- the gas-phase dissociative electron attachment e⁻ + BH(OH)2 → BH(OH)⁻ + OH: PBE0-D3(BJ)//ωB97X-D3(BJ) (remark: not checked against measurements) 0 K thermochemical threshold energy 6.26 eV
- dissociative ionization of gaseous MoI4 into MoI3 + I⁺ + 2 e⁻ by electron impact: ωB97M-V//ωB97X-D3(BJ) (remark: not checked against measurements; includes a large, rough spin-orbit shift) 0 K thermochemical threshold energy 12.34 eV
- dissociative electron capture by gaseous PdF4 to give PdF3 + F⁻: B2GP-PLYP-D3(BJ)//ωB97X-D3(BJ) (remark: not checked against measurements) 0 K thermochemical threshold energy -1.73 eV
- gas-phase dissociative electron attachment e⁻ + MoO(OEt) → MoO⁻ + OEt: B2GP-PLYP-D3(BJ)//ωB97X-D3(BJ) (remark: not checked against measurements; a ground state's spin is unsure; a structure keeps a stray imaginary mode) 0 K thermochemical threshold energy 3.60 eV
- gas-phase dissociative electron attachment e⁻ + HfCl(NMe2)3 → Hf(NMe2)3 + Cl⁻: r2SCAN-D4//ωB97X-D3(BJ) (remark: not checked against measurements) 0 K thermochemical threshold energy 2.07 eV
- gas-phase dissociative ionization e⁻ + Hf(OMe)4(PH3) → Hf(OMe)4⁺ + PH3 + 2 e⁻: r2SCAN-D4//ωB97X-D3(BJ) (remark: not checked against measurements) 0 K thermochemical threshold energy 8.86 eV
- the gas-phase ion-pair formation e⁻ + SiH2(iPr) → SiH2⁻ + iPr⁺ + e⁻: ωB97M-V//ωB97X-D3(BJ) (remark: not checked against measurements) 0 K thermochemical threshold energy 8.58 eV
- the gas-phase dissociative ionization e⁻ + SnH(OH)3 → Sn(OH)3⁺ + H + 2 e⁻: r2SCAN-D4//ωB97X-D3(BJ) (remark: not checked against measurements) 0 K thermochemical threshold energy 11.01 eV